First-principles data

[DFT (r2SCAN)] W at the coincidence interface of Cu(111) with Ta-terminated WC-type TaN(0001), one solute atom per 0.66 nm², matched at 4:3 surface cells, rotated by 30°, TaN strained by -0.6% and -0.6% (remark: not checked against measurements; an idealized interface, with no sites tried inside the TaN): min E_seg vs. substitutional solute in bulk Cu (E_seg < 0: segregation favored) = -1.12 eV
[DFT (r2SCAN)] Nb at the Cu(111)/3C-SiC(111) coincidence interface with Si-terminated SiC, one impurity atom per 0.72 nm², near-coincidence match of 13:9 surface cells, in-plane rotation 13.9°, misfit accommodated by straining SiC -1.4% and -1.4% (remark: not checked against measurements; an idealized interface, with no sites tried inside the SiC): min E_seg vs. substitutional solute in bulk Cu (E_seg < 0: segregation favored) = -1.22 eV
[DFT (r2SCAN)] Br segregant at the coincidence interface between Cu(111) and β-Si3N4(0001), substituting for Cu 0.8 Å from the interface plane, one solute atom per 0.50 nm², matched at 9:1 surface cells, rotated by 0°, Si3N4 strained by -0.3% and -0.3% (remark: not checked against measurements; an idealized interface, with no sites tried inside the Si3N4): solute segregation energy, referenced to a substitutional site in bulk Cu (negative values favour segregation) = -1.25 eV
[DFT (r2SCAN)] Pd at the Σ9 (114)[1-10] symmetric tilt grain boundary in fcc Cu, one solute atom per 1.08 nm² (remark: this method missed its lab check): min E_seg vs. substitutional solute in bulk Cu (E_seg < 0: segregation favored) = -0.33 eV